First-principles data

r2SCAN gives Li2BiPuO6 (space group R-3) an E_hull of 42 meV per atom, a cohesion energy of 4.65 eV atom⁻¹, a calculated density of 7.24 g/cm3 and a spin-orbit-corrected formation energy per atom of -2.083 eV atom⁻¹.